Computed values

Q: What does r2SCAN give for InAs (F-43m) (sheared along [001] on (110), cell otherwise free to relax)?
A: The strain normal to the shear plane at 21% shear strain is 0.8 %, the strain normal to the shear plane at 24.5% shear strain is 1.5 %, the strain normal to the shear plane at 26.2% shear strain is 2.5 %, the strain normal to the shear plane at 27.1% shear strain is 3.1 % and the strain normal to the shear plane at 28% shear strain is 3.9 %.

Q: What does r2SCAN give for CdSe (P6_3mc) (WZ, (0001)[1-100] shear loading, other σij = 0)?
A: The strain normal to the shear plane at 21% shear strain is -0.5 %, the strain normal to the shear plane at 24.5% shear strain is -0.9 %, the strain normal to the shear plane at 28% shear strain is -1.3 %, the strain normal to the shear plane at 31.5% shear strain is -1.7 % and the strain normal to the shear plane at 35% shear strain is -2.1 %.

Task: estimate the r2SCAN result for Al2Pt (Fm-3m) (fluorite structure, equibiaxial tensile strain in the (100) plane, relaxed along the plane normal) (remark: past the first instability in r2SCAN).
Answer: strain along the plane normal under 24% biaxial strain -13.8 %, strain along the plane normal under 26% biaxial strain -14.3 %, strain along the plane normal under 28% biaxial strain -14.6 % and strain along the plane normal under 30% biaxial strain -15.0 %

Q: What does r2SCAN give for BAs (F-43m) (sheared along [11-2] on the (111) plane with hydrostatic pressure held at 8 GPa, remaining stresses relaxed, stress and strain referenced to the hydrostatically compressed crystal)?
A: The strain normal to the shear plane at 42% shear strain is 0.6 %, the strain normal to the shear plane at 45.5% shear strain is 0.5 %, the strain normal to the shear plane at 49% shear strain is 0.4 %, the strain normal to the shear plane at 52.5% shear strain is 0.3 % and the strain normal to the shear plane at 56% shear strain is 0.1 %.

Task: estimate the r2SCAN result for LiF (Fm-3m) (in shear on (110) along [1-10], other stresses relaxed).
Answer: strain normal to the shear plane at 1.4% shear strain 0.0 %, strain normal to the shear plane at 3.5% shear strain 0.1 %, strain normal to the shear plane at 7% shear strain 0.5 % and strain normal to the shear plane at 10.5% shear strain 1.1 %

Task: estimate the r2SCAN result for AlCo (Pm-3m) ((100) equi-biaxial tensile straining with free Poisson relaxation perpendicular to the plane) (remark: run without spin, though a magnetic state lies lower at the highest stress; past the first instability in r2SCAN).
Answer: strain along the plane normal under 6% biaxial strain -3.3 %, strain along the plane normal under 8% biaxial strain -4.1 %, strain along the plane normal under 10% biaxial strain -4.9 %, strain along the plane normal under 12% biaxial strain -5.6 %, strain along the plane normal under 14% biaxial strain -6.3 % and strain along the plane normal under 16% biaxial strain -6.8 %